First-principles data

Calculations on MgCdZn5S7 in R3m with r2SCAN+D3(BJ) yield a ΔE$_{f}$ of -1.08 eV/atom. Calculations on CaCuF$_{6}$ in #148 (+1.6% biaxial (0001) strain at constant perpendicular cell length) with SevenNet-l3i5 (machine-learned potential) yield an elastic strain energy of 0.584 meV/atom and a ⟨σ$_{∥}$⟩ (tension positive) of 0.396 GPa. Calculations on Cs3KAg4O4 in P1 with GW (G0W0 from r2SCAN) yield a calculated E$_{g}$ of 2.83 eV. Calculations on ordered Mg$_{0.5}$Zn$_{0.5}$S$_{0.75}$Te$_{0.25}$ in #160 (biaxially strained by -0.75% in the (0001) plane) with SevenNet-l3i5 (machine-learned potential) yield a mean atomic volume of 23.7 Å³/atom.